First-principles data

When a pair made of a Na dopant on a Mg site and a Na dopant on a Mg site in magnesium oxide (MgO) (Fm-3m) (charge -1, spin 1/2, about C2v symmetry, nucleus: Na with 6 O at 2.21 to 2.30 Å, part of the defect, 2.3 Å from the atom with the most spin, mean of 2 alike) is calculated with PBEsol on HSE06 geometries (remark: HSE06, which gave the structure, may spread the hole too far; the isotropic part lacks core polarization), the isotropic ²³Na hyperfine coupling a is -5.91 MHz and the axial ²³Na hyperfine coupling b (A∥ = a + 2b) is 1.83 MHz. We ran DFT-HSE06 on Na at a substitutional site in cubic diamond (carbon) (charge 0, spin 3/2, about Td symmetry, nucleus: Na with 12 C at 1.90 to 2.57 Å, part of the defect, 1.9 Å from the atom with the most spin) (remark: the isotropic part lacks core polarization) and found that its isotropic ²³Na hyperfine coupling a is -40.6 MHz and its axial ²³Na hyperfine coupling b (A∥ = a + 2b) is 0.00 MHz.